| Crystal | Space group | Functional | Result |
|---|---|---|---|
| Sr2MgIn3 | Cm | r²SCAN | mean Bader basin volume (Sr) 22.2 Å³; mean Bader basin volume (Mg) 11.8 Å³; mean Bader basin volume (In) 41.5 Å³ |
| K2AgCuCl5 | Cmc2_1 | r2SCAN+U+rVV10 | mean Bader basin volume (K) 19.9 Å³; mean Bader basin volume (Ag) 18.8 Å³; mean Bader basin volume (Cu) 13.1 Å³; mean Bader basin volume (Cl) 29.8 Å³ |
| TlCdAlF6 | Imma | r²SCAN | mean Bader basin volume (Tl) 31.0 Å³; mean Bader basin volume (Cd) 14.2 Å³; mean Bader basin volume (Al) 3.0 Å³; mean Bader basin volume (F) 14.1 Å³ |
| TaFeSi2 | Immm | r²SCAN | mean Bader basin volume (Ta) 13.6 Å³; mean Bader basin volume (Fe) 11.3 Å³; mean Bader basin volume (Si) 13.4 Å³ |
| Ba4Fe3O10 | Cmce | r2SCAN+U | mean Bader basin volume (Ba) 22.7 Å³; mean Bader basin volume (Fe) 6.8 Å³; mean Bader basin volume (O) 13.1 Å³ |
| La3ScP5 | P63/mcm | r²SCAN | mean Bader basin volume (La) 20.6 Å³; mean Bader basin volume (Sc) 10.1 Å³; mean Bader basin volume (P) 25.6 Å³ |
| Sb2OSe2 | Cmc2_1 | r²SCAN | mean Bader basin volume (Sb) 21.4 Å³; mean Bader basin volume (O) 13.5 Å³; mean Bader basin volume (Se) 31.6 Å³ |
| Ba2Cu3F10 | C2/m | r2SCAN+U | mean Bader basin volume (Ba) 22.7 Å³; mean Bader basin volume (Cu) 8.7 Å³; mean Bader basin volume (F) 13.0 Å³ |
| CaCuGe | Pnma | r²SCAN | mean Bader basin volume (Ca) 13.4 Å³; mean Bader basin volume (Cu) 18.6 Å³; mean Bader basin volume (Ge) 25.0 Å³ |
| RbLaTiSe4 | P2_1/m | r2SCAN+rVV10 | mean Bader basin volume (Rb) 29.0 Å³; mean Bader basin volume (La) 22.4 Å³; mean Bader basin volume (Ti) 10.7 Å³; mean Bader basin volume (Se) 38.5 Å³ |
| ScNi6Ge6 | P6/mmm | r²SCAN | mean Bader basin volume (Sc) 10.7 Å³; mean Bader basin volume (Ni) 11.5 Å³; mean Bader basin volume (Ge) 15.4 Å³ |
| Rb2MnIr3O12 | R-3m | r²SCAN | mean Bader basin volume (Rb) 27.2 Å³; mean Bader basin volume (Mn) 6.5 Å³; mean Bader basin volume (Ir) 10.5 Å³; mean Bader basin volume (O) 13.1 Å³ |
| YGeS3 | P2_1/c | r²SCAN | mean Bader basin volume (Y) 15.3 Å³; mean Bader basin volume (Ge) 13.3 Å³; mean Bader basin volume (S) 27.7 Å³ |
| C24H32Cl2N8O2Pt | P-1 | r2SCAN+rVV10 | mean Bader basin volume (N) 13.7 Å³; mean Bader basin volume (H) 5.9 Å³; mean Bader basin volume (Pt) 22.2 Å³; mean Bader basin volume (C) 9.8 Å³; mean Bader basin volume (O) 13.6 Å³; mean Bader basin volume (Cl) 33.5 Å³ |
| NbMn2 | P63/mmc | r²SCAN | mean Bader basin volume (Nb) 16.3 Å³; mean Bader basin volume (Mn) 13.8 Å³ |
| GaI (gallium monoiodide) | I4/mmm | r2SCAN+rVV10 | mean Bader basin volume (Ga) 25.3 Å³; mean Bader basin volume (I) 43.5 Å³ |
| Tl2PbNiO6 | C2 | r2SCAN+U | mean Bader basin volume (Tl) 16.5 Å³; mean Bader basin volume (Pb) 13.6 Å³; mean Bader basin volume (Ni) 9.0 Å³; mean Bader basin volume (O) 12.2 Å³ |
| W2Co3Ir3 | Pm | r²SCAN | mean Bader basin volume (W) 12.7 Å³; mean Bader basin volume (Co) 10.4 Å³; mean Bader basin volume (Ir) 16.4 Å³ |
| Fe5Rh4Pd | P4/mmm | r²SCAN | mean Bader basin volume (Fe) 10.4 Å³; mean Bader basin volume (Rh) 16.6 Å³; mean Bader basin volume (Pd) 16.7 Å³ |
| K8ZnTl10 | P4/nnc | r²SCAN | mean Bader basin volume (K) 27.9 Å³; mean Bader basin volume (Zn) 15.7 Å³; mean Bader basin volume (Tl) 48.1 Å³ |
| Pb2SBr2 | Cmcm | r2SCAN+rVV10 | mean Bader basin volume (Pb) 25.8 Å³; mean Bader basin volume (S) 32.0 Å³; mean Bader basin volume (Br) 35.5 Å³ |
| ordered BaAg2In1.5Ga0.5 | P-4m2 | r²SCAN | mean Bader basin volume (Ba) 28.3 Å³; mean Bader basin volume (Ag) 26.0 Å³; mean Bader basin volume (In) 26.1 Å³; mean Bader basin volume (Ga) 23.4 Å³ |
| ScMgZr6 | Amm2 | r²SCAN | mean Bader basin volume (Sc) 14.5 Å³; mean Bader basin volume (Mg) 7.7 Å³; mean Bader basin volume (Zr) 27.4 Å³ |
| ZnAl4 | I4/m | r²SCAN | mean Bader basin volume (Zn) 17.1 Å³; mean Bader basin volume (Al) 15.4 Å³ |